{"compound": "YInV₂O₈(100) surface", "space_group": "No. 119", "system": "7.0 Å film", "method": "r2SCAN+D3(BJ)-ATM", "CBM depth below vacuum [eV]": 4.62}
{"compound": "NbMoS₂Se₂", "space_group": "No. 44", "system": "neutral missing Nb atom (next to 4 S and 2 Se), 24-atom cell, from the pure elements", "method": "r2SCAN", "remark": "doubtful: it includes the strain energy of another functional's geometry", "defect formation enthalpy ΔHf [eV]": 5.35}
{"compound": "In₂Ga₃PSb₄", "space_group": "No. 8", "system": "Sn-on-Sb substitution (next to 1 Ga and 3 In), 1 in 12", "method": "r2SCAN", "unit-cell edge length a [Å]": 7.499, "lattice parameter b [Å]": 4.368, "c-axis lattice parameter [Å]": 18.18, "doped-site bond distance d_avg, averaged over the 4 nearest neighbours [Å]": 2.702, "relative change in volume per atom [%]": -0.219}
{"compound": "HfZr₂TiSe₈", "space_group": "No. 156", "system": "Cl-on-Se substitution (site 7 of 8), 1 in 32", "method": "r2SCAN+D3(BJ)", "unit-cell edge length a [Å]": 3.712, "c-axis lattice parameter [Å]": 24.54, "doped-site bond distance d_avg, averaged over the 3 nearest neighbours [Å]": 2.666, "relative change in volume per atom [%]": -0.605}
{"compound": "Nb₂NiAl₃(101̄0) surface", "space_group": "No. 194", "system": "4.4 Å film", "method": "PBEsol", "E_surf [J/m²]": 2.27}
{"compound": "TaW₂Mo₄(010) surface", "space_group": "No. 8", "system": "6.3 Å film", "method": "HSE12s", "calculated E_gap [eV]": 0.00}
{"compound": "TiGaAl", "space_group": "I41/amd", "system": "(001) surface, 12.0 Å film", "method": "PBEsol", "calculated E_gap [eV]": 0.00}
{"compound": "SrAl2Te4", "space_group": "P4/nbm", "method": "BLYP", "reciprocal of the direction-averaged inverse hole effective mass [m_0]": 0.578}
{"compound": "RhSbS₃", "space_group": "No. 11", "system": "2D sheet, 1 layer", "method": "HISS", "calculated E_gap [eV]": 1.44}
{"compound": "Co₃CuS₈", "space_group": "No. 148", "system": "Te-on-S substitution (next to 3 Co and 1 S), 1 in 16", "method": "MACE-MPA-0 (machine-learned potential)", "ΔE_sub [eV]": 0.58}
{"compound": "SrLa₂Ni₉", "space_group": "No. 166", "system": "neutral antisite Sr on the La sublattice, 36-atom cell, from the pure elements", "method": "MACE-MPA-0 (machine-learned potential)", "defect formation enthalpy ΔHf [eV]": 1.24}
{"compound": "Zr₃InN", "space_group": "No. 63", "method": "HISS", "mean density of states in a window of roughly ±0.4 eV centred on EF [states/eV per atom]": 0.398}
{"compound": "TlCuMnSe₂", "space_group": "No. 119", "system": "neutral antisite Mn on the Cu sublattice, 25-atom cell, from the pure elements", "method": "r2SCAN", "remark": "not the ground state", "defect formation enthalpy ΔHf [eV]": 0.16}
{"compound": "TiTaB₃(001) surface", "space_group": "No. 63", "system": "6.1 Å film", "method": "r2SCAN", "work function φ [eV]": 4.23}
{"compound": "Sc₂TiVO₆", "space_group": "No. 146", "method": "mTASK", "remark": "not the ground state", "largest single-site spin moment (m_max) [μB]": 2.594}
{"compound": "Ba₂H₃I(112̄0) surface", "space_group": "No. 164", "system": "4.4 Å film", "method": "HSE06", "CBM depth below vacuum [eV]": 1.08}